Crystal & Symmetry & Theory & Result \\
\hline
YInBr4 & #12 & HSE & computed min. direct gap 2.94 eV; computed fundamental gap including spin–orbit effects 2.91 eV \\
Sr2AuTe & #63 & r2SCAN+rVV10 & DOS(E_F) 0.43 per eV per atom \\
CsH & #221 & r2SCAN+rVV10 & average Bader charge of Cs 0.75 e; average Bader charge of H -0.75 e \\
Zr10AlSnSb4 & #97 & r²SCAN & main component V_zz of the EFG tensor at Al 2.48 ×10²¹ V/m²; electric field gradient asymmetry η at the aluminum nucleus 0.00; abs(C_Q) for Al 8.80 MHz; max. NQR freq. (Al) 2.64 MHz; main component V_zz of the EFG tensor at Sn 7.18 ×10²¹ V/m²; electric field gradient asymmetry η at the tin nucleus 0.00 \\
ScZr2Ni4Si4 & Immm & r²SCAN & unscreened Drude ħω_p 2.36 eV; lowest unscreened intraband plasma energy over electric-field directions 1.68 eV; lowest plasmon energy 18.06 eV; solar-weighted absorptance of an optically thick sample 49 %; visible transmittance T_vis at a film thickness of 10 nm 24 %; energy width ΔE of the hyperbolic window 0.00 eV \\
CaMnSiO4 & #63 & r2SCAN+U & 3d orbital population per Mn atom (occupied states) 5.2; VBM-referenced center of mass of the occupied Mn 3d partial DOS -2.31 eV; 3p orbital population per Si atom (occupied states) 0.9; VBM-referenced center of mass of the occupied Si 3p partial DOS -4.64 eV; 2p orbital population per O atom (occupied states) 5.2; VBM-referenced center of mass of the occupied O 2p partial DOS -3.08 eV \\
MgPd2Zn & #123 & r²SCAN & main component V_zz of the EFG tensor at Mg -0.68 ×10²¹ V/m²; electric field gradient asymmetry η at the magnesium nucleus 0.00; abs(C_Q) for Mg 3.25 MHz; max. NQR freq. (Mg) 0.975 MHz; main component V_zz of the EFG tensor at Pd 5.11 ×10²¹ V/m²; electric field gradient asymmetry η at the palladium nucleus 0.80 \\
Ti3Ni2Pd3 & #71 & r²SCAN & formation energy -0.5 eV per atom \\
NaIrIn5 & #123 & r²SCAN & atomic volume 23 Å3/atom \\
Ag5Au & #65 & r²SCAN & absorptive part of the interband relative permittivity at 3 eV 1.4; absorptive part of the interband relative permittivity at 5 eV 4.3 \\
Sr2Pd4CuSi3 & #115 & r²SCAN & worst-axis resistivity scaling figure of merit ρ_0 × λ 25.4 ×10⁻¹⁶ Ω m² \\
K2Nd2US6 & #12 & r2SCAN+rVV10 & hole effective mass along the b axis 9.3 m0; hole effective mass along the a axis 23 m0 \\
Rb2CdO2 & #60 & r²SCAN & modulus of elasticity in shear 14.2 GPa; tensile modulus 38.4 GPa; Poisson coefficient 0.35; ρ 4.94 g cm⁻³; bulk modulus 42.4 GPa; universal anisotropy index A^U 1.0 \\
Ca2La3Pt2 & #12 & r²SCAN & DOS at E_F with SOC 0.68 per eV per atom; cohesive energy including spin-orbit coupling 4.45 eV per atom \\
RhPt2Cu5 & #139 & r²SCAN & DOS at E_F with SOC 0.78 per eV per atom; cohesive energy including spin-orbit coupling 4.45 eV per atom \\
Mn5Si3 & I4mm & r²SCAN & volume scaling exponent of the magnetic moment 1.83; bulk modulus 119 GPa \\
Sc4MnZn3 & #123 & r²SCAN & net spin moment 0.4 μ_B/atom \\
In2Se2S & #12 & r2SCAN+rVV10 shifted to the HSE06 gap & RI at 589 nm (vibration direction 22° from a) 2.90; refractive index at 589 nm for light polarized along b 2.97; refractive index (589 nm, 24° from c) 3.05 \\
Sr2Eu(PO4)2 & #166 & r²SCAN & electron DOS effective mass 0.30 m0; effective conduction band density of states (300 K) 4.1e+18 cm^-3; energy offset of the next same-spin conduction band 0.65 eV; exchange splitting between the conduction band minima of the two spin channels 0.29 eV; density-of-states mass m_d* for holes 36 m0; effective density of states in the valence band at room temperature 5.3e+21 cm^-3 \\
TiAu & P4/mmm & r²SCAN & DOS(E_F) 0.75 per eV per atom \\
Sr3AgAl3Ge2 & P-62m & r²SCAN & modulus of elasticity in shear 38.0 GPa; tensile modulus 92.2 GPa; Poisson coefficient 0.21; ρ 4.63 g cm⁻³; bulk modulus 52.8 GPa; universal anisotropy index A^U 0.55 \\
Ba4Pt3Ga & #25 & r²SCAN & 400–700 nm absorption cross section per volume of a sphere in water in the small-particle limit 17 μm²/μm³; 700–1350 nm absorption cross section per volume of a sphere in water in the small-particle limit 7.4 μm²/μm³ \\
RbNaMoO4 & #11 & r2SCAN shifted to the HSE06 gap & direct absorption edge (α = 1 μm⁻¹) 6.12 eV; computed E_onset − E_g 0.08 eV; direct absorption edge (α = 10 μm⁻¹) 6.18 eV; absorption coefficient at 589 nm from direct transitions 0.00 per μm; ideal solar cell efficiency for a 0.5 μm thick absorber with direct absorption only 0.0 % \\
Ti3Pd2Zn2 & R-3m & r²SCAN & main component V_zz of the EFG tensor at Pd -1.00 ×10²¹ V/m²; electric field gradient asymmetry η at the palladium nucleus 0.20; abs(C_Q) for Pd 15.9 MHz; max. NQR freq. (Pd) 4.73 MHz; main component V_zz of the EFG tensor at Zn 2.37 ×10²¹ V/m²; electric field gradient asymmetry η at the zinc nucleus 0.01 \\